First-principles data

| compound | symmetry | theory | result |
|---|---|---|---|
| Si5O9Te | #4 | r2SCAN meta-GGA | cell volume per atom 16.3 Å^3/atom |
| Ta2V2C3 | C2/m | r2SCAN meta-GGA | mass density 10.51 g/cm³; E_hull (compound itself excluded from the hull) 2 meV per atom; E_coh per atom 7.55 eV atom⁻¹; total DOS at the Fermi energy 0.50 per eV per atom |